crystal	space group	theory	result
ScTi2Nb3Mo3Ga3	Cmm2	r2SCAN	Sc–neighbour distance averaged over the 14 closest atoms 2.984 angstrom
monoclinic LuScTiCo3	C2/m, monoclinic	PBEsol	Sc–neighbour distance averaged over the 14 closest atoms 2.870 angstrom; Lu–neighbour distance averaged over the 14 closest atoms 2.877 angstrom